First-principles data

| formula | system | functional | remark | result |
|---|---|---|---|---|
| monoclinic P21/c phase of Hf0.5Zr0.5O2 with 3.12 cat.% Sr, a compensating O-vacancy site fraction of 1.56% and an uncompensated one of 3.12% | σ = 0, single SQS configuration, Zr16Hf15SrO61 | HSE06 hybrid DFT | not checked against measurements | ⟨ε^S⟩, static relative permittivity 18.5; mean high-frequency relative permittivity 4.73; smallest eigenvalue of the static εr tensor at zero strain change 15.6; intermediate principal clamped static permittivity ε^S 19.2; highest principal static relative permittivity at constant strain 20.6 |
| cation-anion co-doped m-Hf0.5Zr0.5O2 (P21/c), Sc on 3.12% of cation sites, F on 1.56% of anion sites | σ = 0, single SQS configuration, Zr16Hf15ScO63F | DFT (PBEsol) | - | ⟨ε^S⟩, static relative permittivity 19.2; smallest eigenvalue of the static εr tensor at zero strain change 15.8; intermediate principal clamped static permittivity ε^S 20.0; highest principal static relative permittivity at constant strain 21.8 |